DFT results

hybrid DFT (HSE06) gives Si/C co-substituted wurtzite AlN (4.17% of cation sites Si, 4.17% of anion sites C) (fully relaxed, single Al46Si2C2N46 SQS, single domain) (remark: not checked against measurements) an elastic constant C11 of 408 GPa, an elastic constant C12 of 140 GPa, an elastic constant C13 of 109 GPa, an elastic constant C33 of 381 GPa and an elastic constant C44 of 123 GPa.
DFT-LDA predicts that wz-AlN:Ca,Hf with 12.5% Ca and 12.5% Hf as percentages of all cation sites (fully relaxed, single Al36Ca6Hf6N48 SQS, single domain) (remark: not checked against measurements) has an elastic constant C11 of 297 GPa, an elastic constant C12 of 144 GPa, an elastic constant C13 of 124 GPa, an elastic constant C33 of 229 GPa and an elastic constant C44 of 91 GPa.